First-principles data

With RPBE//rev-vdW-DF2, we obtain for cyclo[CCCHCHCH]* → CCHCHCHC* on Mo(110) an activation barrier relative to the adsorbed reactant of 0.86 eV.
Calculations on the reaction Al(N(CH3)3)* → Al* + N(CH3)3* on Rh(111) precovered with 11.9 AlF per nm² (supercell area of 1.01 nm²) with rev-vdW-DF2 (remark: this method missed its lab check on clean surfaces' barriers; the layer rearranges into a higher form than its reference, and a lower one may exist; the search may have missed a lower arrangement of the layer; only an estimate, as no saddle converged) yield an activation barrier relative to the adsorbed reactant of 0.35 eV and an E_a,rev (from separately adsorbed products) of 0.23 eV.
Calculations on the carbon-depositing step CCHO* → HCO* + C* on the (0001) face of ruthenium with r2SCAN+rVV10//rev-vdW-DF2 (remark: the same calculation in rev-vdW-DF2 missed its lab check) yield an activation barrier relative to the adsorbed reactant of 0.52 eV.
Calculations on the dissociation of adsorbed SiHF into adsorbed SiF and H on the Co/Si-terminated CoSi(100) surface with optB88-vdW//rev-vdW-DF2 (remark: the same calculation in rev-vdW-DF2 missed its lab check) yield an activation barrier relative to the adsorbed reactant of 0.21 eV.
With optB88-vdW//rev-vdW-DF2, we obtain for the H-transfer step from adsorbed CHCH2CH2C to the Ir(211) surface, CHCH2CH2C* → CCH2CH2C* + H* (remark: the same calculation in rev-vdW-DF2 missed its lab check) an activation barrier relative to the adsorbed reactant of 0.39 eV.
With rev-vdW-DF2, we obtain for the reaction cyclo[CCHCHCHCH]* → cyclo[CCCHCHCH]* + H* on Si-terminated C49-TiSi2(021) (axes a < c < b) (remark: this method missed its lab check) an activation barrier relative to the adsorbed reactant of 0.26 eV.
Calculations on the reaction CoCp(CO)2* → CoCp(CO)* + CO* on Co(0001) with r2SCAN+rVV10//rev-vdW-DF2 (remark: the same calculation in rev-vdW-DF2 missed its lab check; its magnetic state may differ from rev-vdW-DF2's) yield an activation barrier relative to the adsorbed reactant of 0.21 eV and a saddle-point energy with respect to the gaseous reactant of -2.49 eV.
Calculations on the reaction SiHOH* → SiOH* + H* on Mo/Si-terminated tetragonal MoSi2(110) with r2SCAN+rVV10//rev-vdW-DF2 (remark: the same calculation in rev-vdW-DF2 missed its lab check) yield an activation barrier relative to the adsorbed reactant of 0.75 eV.
With RPBE//rev-vdW-DF2, we obtain for the reaction AlCpCl2* → AlCpCl* + Cl* on Al-terminated Al3Ta(110) (remark: the top lies below the separated reactants or products) an activation barrier relative to the adsorbed reactant of 0.29 eV and a saddle-point energy with respect to the gaseous reactant of -0.85 eV.
Calculations on the dissociation of adsorbed AlH(CH3)2F into adsorbed AlH(CH3)2 and F on the Al/Rh-terminated RhAl(110) surface with rev-vdW-DF2 (remark: this method missed its lab check; a pose with a barely broken bond is lower) yield an activation barrier relative to the adsorbed reactant of 0.74 eV.
Calculations on the reaction CH2CN* → CH2* + CN* on Si-terminated IrSi(011) (axes b < a < c) with rev-vdW-DF2 (remark: this method missed its lab check; the barrier may be far too high, as the path may not begin at the reactant's lowest pose) yield an activation barrier relative to the adsorbed reactant of 1.43 eV.
Calculations on splitting of chemisorbed CH3N into adsorbed CH2N and a hydrogen adatom on Si-terminated Mo3Si(110) with RPBE//rev-vdW-DF2 yield an activation barrier relative to the adsorbed reactant of 1.00 eV.